amorphous InGaO_x (In/Ga = 2/1), In atom (bonded to 6 O at 2.10 to 2.34 Å), defect-free, melt-quenched sample 6 / r2SCAN with semicore states (remark: such values missed their lab check, which had only other elements; a learned potential made the glass) / QCC C_Q for In-115: 125 MHz
amorphous InZnO_x (In/Zn = 2/1), In atom (bonded to 5 O and 1 H; to 5 O without the defect; 2.07 Å from the defect) at interstitial H (charge -1; as H on metal; nearest metals Zn at 1.7 Å, In at 2.1 Å, In at 3.0 Å, Zn at 3.3 Å and In at 3.9 Å) / LAK on r2SCAN geometries (remark: such values missed their lab check, which had only other elements; a learned potential made the glass; usually not the lowest form at this charge) / QCC C_Q for In-115: 111 MHz